Calculated properties

formula & symmetry & case & functional & calculated band-gap energy [eV] \\
\hline
TaRhAuZn & I-4m2 & - & LDA & 0.00 \\
Sn₂Si₅C & No. 156 & - & HSE06 & 0.00 \\
PbInZn₄Hf₆ & No. 139 & - & HSEsol & 0.00 \\
Ba₁₀N₄SeS₃ & No. 1 & - & HSE06 & 1.52 \\
TiNbMoCu & Pmmm & +0.5% biaxial strain in the (001) plane & vdW-DF2 & 0.00 \\
CoAl6Ge2 & P-62m & P-62m order with 42% unlike pairs & LAK & 0.00 \\
Pt₅V₃ & No. 123 & - & PBEsol+DMFT & 0.00 \\
Al₂Ti₂C₃ & No. 12 & shear strain of +6.75% between the [001] and [010] directions & PBEsol+DMFT & 0.00 \\
SeOI₂ & No. 14 & pressure: 1 GPa & HSE06+D3(BJ) & 1.89 \\
C₅H₈F₄N₂O & No. 15 & +1.5% (001) biaxial strain, out-of-plane dimension fixed & r2SCAN+D3(BJ) & 4.90 \\
Sn₂Cd₂MgSe₅ & No. 166 & 40% unlike-species pairs, R-3m ordering & HSE06 & 0.36 \\
C6H2Cl2O4 & P21/c & - & r²SCAN & 1.22 \\